ωB97X-D3(BJ) gives gaseous GaMe2(iPr-amd)⁻ (doublet, anion of: (N,N'-diisopropylacetamidinato)dimethylgallium) (remark: the ion is at best metastable) a Hirshfeld spin population on the N,N'-diisopropylacetamidinato ligand of 0.96.